At the DFT (PBEsol) level, rhombohedral ordered MgSn0.5Ge0.5O3 (space group R3, no. 146) shows a mean electron effective mass of 0.31 electron masses. According to LAK, monoclinic La3AlO6 (space group Pm, no. 6) (remark: doubtful) has a mean electron effective mass of 0.88 electron masses. At the DFT (PBE) level, monoclinic Ba2LaNbO6 (space group C2/m, no. 12) (+2% biaxial strain parallel to (100)) shows a mean electron effective mass of 0.87 electron masses. At the DFT (PBEsol) level, anhydrite (calcium sulfate) (uniaxial strain ∥ [100]: +0.8%) shows a mean electron effective mass of 0.52 electron masses.